With HSE, we obtain for the (103) surface of SrSn2Se3 (Immm) (ending in SrSn2Se3 over SrSn2Se3, from the bulk band edges) an ionization potential of 3.87 eV. Calculations on the (100) surface of Sm2(CN2)3 (C2/m) (ending in N over C, from the bulk band edges) with HSE (remark: 4f levels left out) yield an ionization potential of 6.23 eV. With HSE, we obtain for the (0001) surface of Cu3PO4 (P-3m1) (ending in 3 O over 3 Cu, from the bulk band edges) an ionization potential of 5.88 eV. With HSE, we obtain for the (40-1) surface of InSbS (C2/m) (ending in Sb over In, from the bulk band edges) an ionization potential of 5.35 eV. With r²SCAN, we obtain for the (310) surface of Mg3ZnO4 (Pm-3m) (ending in Mg2O2 over MgZnO2, from the bulk band edges) an ionization potential of 4.48 eV. Calculations on a (010)-oriented Fe1 Mn1 O6 Si2 surface (C2/c, monoclinic) (outermost layer a half-occupied layer of Fe, subsurface 2 O, from the bulk band edges) with r2SCAN+U yield an ionization potential of 5.87 eV. Calculations on a (100)-oriented Ca2 Cu1 Fe1 O3 S1 surface (P4/nmm, tetragonal) (outermost layer Ca2 Cu1 Fe1 O3 S1, subsurface Ca2 Cu1 Fe1 O3 S1, from the bulk band edges) with HSE yield an ionization potential of 4.34 eV. With HSE, we obtain for a (110)-oriented Mg3 N1 Sb1 surface (Pm-3m, cubic) (outermost layer a half-occupied layer of Mg, subsurface MgSbN, from the bulk band edges) an ionization potential of 3.32 eV.